Calculated properties

[PBEsol] Co-Cu compound Co3Cu5 in #166, Pd at the Cu position (next to 6 Co and 6 Cu), Pd doping level: 5%: unit cell dimension a = 2.486 angstrom, lattice parameter c = 49.83 angstrom, average bond length at the dopant site (12 nearest neighbors) = 2.524 angstrom, relative change in volume per atom = 1.170 %
[r2SCAN+D3(BJ)] ferric chloride in #1, S at the Cl position (site 3 of 6), on 1 of 24 sublattice sites: unit cell dimension a = 3.678 angstrom, lattice parameter b = 6.900 angstrom, lattice parameter c = 9.246 angstrom, average bond length at the dopant site (2 nearest neighbors) = 2.259 angstrom, relative change in volume per atom = -0.827 %
[r2SCAN] titanium gallium germanide Ti4GaGe7 in #5: unit cell dimension a = 5.179 angstrom, lattice parameter b = 5.179 angstrom, lattice parameter c = 14.49 angstrom
[r2SCAN] hexagonal titanium diboride, Pb at the Ti position, Pb doping level: 5.56%: unit cell dimension a = 3.031 angstrom, lattice parameter c = 3.293 angstrom, average bond length at the dopant site (12 nearest neighbors) = 2.512 angstrom, relative change in volume per atom = 2.655 %
[r2SCAN] rubidium magnesium hydride Rb3MgH5 in #140, Bi at the Mg position, on 1 of 4 sublattice sites: unit cell dimension a = 7.979 angstrom, lattice parameter c = 12.52 angstrom, average bond length at the dopant site (4 nearest neighbors) = 2.135 angstrom, relative change in volume per atom = 4.181 %
[PBEsol] CuCrO2 in Cmcm, Pb substituting for Cu, 1 in 8: unit cell dimension a = 2.944 angstrom, lattice parameter b = 4.891 angstrom, lattice parameter c = 11.87 angstrom, average bond length at the dopant site (2 nearest neighbors) = 2.235 angstrom, relative change in volume per atom = 2.079 %
[r2SCAN] Sc-Pt-Au compound ScPtAu in #107, Ti at the Sc position, Ti doping level: 20%: unit cell dimension a = 3.453 angstrom, lattice parameter c = 8.742 angstrom, average bond length at the dopant site (10 nearest neighbors) = 2.798 angstrom, relative change in volume per atom = -1.729 %
[r2SCAN] thorium(IV) phosphide in #220, Si at the P position, on 1 of 16 sublattice sites: unit cell dimension a = 8.683 angstrom, average bond length at the dopant site (9 nearest neighbors) = 3.090 angstrom, relative change in volume per atom = 0.284 %
[r2SCAN] BaAgBi in P-6m2: unit cell dimension a = 4.933 angstrom, lattice parameter c = 4.832 angstrom, theoretical density = 7.406 g cm⁻³, ⟨dNN⟩ = 3.144 angstrom, minimum interatomic distance = 2.848 angstrom
[r2SCAN] MAX-phase Ti2AlN: unit cell dimension a = 2.978 angstrom, lattice parameter c = 13.61 angstrom [measured: a = 2.99, c = 13.61 Å]
[r2SCAN] rutile titanium dioxide: unit cell dimension a = 4.602 angstrom, lattice parameter c = 2.961 angstrom, theoretical density = 4.230 g cm⁻³, ⟨dNN⟩ = 1.952 angstrom, mean bond length at the Ti site for 6-fold coordination = 1.962 angstrom [measured: a = 4.59 Å (tP6), density = 4.17 g/cm³ (rutile)]
[r2SCAN] HfTi6SiC4 in P-6m2, Zr substituting for Ti (site 2 of 3), 1 in 24: unit cell dimension a = 3.081 angstrom, lattice parameter c = 18.90 angstrom, average bond length at the dopant site (3 nearest neighbors) = 2.225 angstrom, relative change in volume per atom = 1.008 %